DFT results

Q: What does r2SCAN give for MnNi₂Cu (P4/mmm, tetragonal)?
A: The energy of formation is -0.11 eV per atom.

Task: estimate the r2SCAN result for Ca₂CuAu₃Sn₄ (P-4m2, tetragonal).
Answer: resistivity times mean free path along worst axis 17.4 ×10⁻¹⁶ Ω m²